First-principles data

compound & space group & system & theory & m$_{e}$* [m0] \\
\hline
CaB$_{2}$F$_{8}$ & P-3m1, trigonal & +0.8% biaxial strain in the (0001) plane & rev-vdW-DF2 & 0.83 \\